HSE06 predicts that a neutral Cu vacancy defect in YCo3Cu2 [P6/mmm] (vs. pure elements, 36 atoms/cell) (remark: doubtful: it includes the strain energy of another functional's geometry) has a formation energy E_f of 0.85 eV.
r²SCAN+rVV10 gives a neutral Ta vacancy defect in Ta2TiO6 [P42/mnm] (vs. pure elements, 36 atoms/cell) a formation energy E_f of 1.44 eV.
r2SCAN predicts that neutral antisite Ir on the Mg sublattice (next to 2 Ir and 7 Mg) in Mg6Ir [Cmcm] (Ir-rich limit, 42-atom supercell) has a formation energy E_f of 0.40 eV.
r2SCAN gives a neutral Mo vacancy defect (next to 5 S and 1 Te) in a sheet of Mo3S5Te (vs. pure elements, 27 atoms/cell) (remark: doubtful: it includes the strain energy of another functional's geometry) a formation energy E_f of 6.49 eV.